scandium aluminum gallium oxide (Sc6AlGaO) in P4/nmm by LDA (remark: doubtful: it includes the strain energy of another functional's geometry) → total energy with respect to the F-43m-ordered phase -0.126 meV per atom
tantalum cobalt silicide (TaCoSi) in P-42m by LDA (remark: doubtful: it includes the strain energy of another functional's geometry) → total energy with respect to the F-43m-ordered phase 349.6 meV per atom
Li-Nb-Co-Al compound LiNbCoAl in P-43m by LAK (remark: doubtful: it includes the strain energy of another functional's geometry) → total energy with respect to the F-43m-ordered phase 204.2 meV per atom
CaLaAuGa in P42/mmc by PBEsol (remark: doubtful) → total energy with respect to the F-43m-ordered phase 23.69 meV per atom
Ta-Ru-Co-Ga compound TaRuCoGa in P-43m by AM05 (remark: doubtful: it includes the strain energy of another functional's geometry) → total energy with respect to the F-43m-ordered phase -43.73 meV per atom
Mg-Hf-Pt-Zn compound MgHfPtZn in P-42m by r²SCAN (remark: doubtful) → total energy with respect to the F-43m-ordered phase 24.24 meV per atom
Mg-Ta-Ru-Cu compound MgTaRuCu in P4_2/mmc by RPA@r²SCAN → total energy with respect to the F-43m-ordered phase 4.251 meV per atom
lithium scandium palladium germanide (LiScPdGe) in P4/nmm by r²SCAN → total energy with respect to the F-43m-ordered phase 274.3 meV per atom
Li-Nb-Ir-Al compound LiNbIrAl in P-42m by SCAN (remark: doubtful: it includes the strain energy of another functional's geometry) → total energy with respect to the F-43m-ordered phase 142.6 meV per atom
MnTaMoIr in P-43m by PBEsol → total energy with respect to the F-43m-ordered phase 18.27 meV per atom, shear modulus (VRH average) 90.73 GPa, Hill-averaged Young's modulus 242.4 GPa, maximum phonon frequency at Γ (simulation cell) 252.3 cm-1, polycrystalline Poisson's ratio ν (Hill average) 0.336, aggregate compressional wave velocity VP 4.992 km s⁻¹
ErPtSb in P42/mmc by PET-OMat-S (machine-learned potential) → total energy with respect to the F-43m-ordered phase 363.3 meV per atom
MgScCuZn in P-43m by SCAN (remark: doubtful: it includes the strain energy of another functional's geometry) → total energy with respect to the F-43m-ordered phase 52.65 meV per atom
Hf-Ru-Rh-In compound HfRuRhIn in P4_2/mmc by r²SCAN-L (remark: doubtful: it includes the strain energy of another functional's geometry) → total energy with respect to the F-43m-ordered phase -2.986 meV per atom
V-W-Mo-Mn compound VWMoMn in P4/nmm by MACE-MPA-0 (machine-learned potential) → total energy with respect to the F-43m-ordered phase 6.074 meV per atom
ZrNH in P4_2/mmc by SevenNet-l3i5 (machine-learned potential) → total energy with respect to the F-43m-ordered phase 170.0 meV per atom
potassium sodium manganese hydride (KNaMnH6) in P4_2/mmc by r²SCAN (remark: doubtful: it includes the strain energy of another functional's geometry) → total energy with respect to the F-43m-ordered phase 0.910 meV per atom
Gd-Pd-Bi compound GdPdBi in P4/nmm by PET-OMat-S (machine-learned potential) → total energy with respect to the F-43m-ordered phase 413.5 meV per atom
MgScRhPt in P-42m by LDA (remark: doubtful: it includes the strain energy of another functional's geometry) → total energy with respect to the F-43m-ordered phase -6.497 meV per atom
Mg-La-Y-Al compound MgLaYAl in P-43m by WC (remark: doubtful: it includes the strain energy of another functional's geometry) → total energy with respect to the F-43m-ordered phase 16.73 meV per atom
gold tin antimonide (AuSnSb) in P4_222 by r²SCAN (remark: doubtful) → total energy with respect to the F-43m-ordered phase 21.13 meV per atom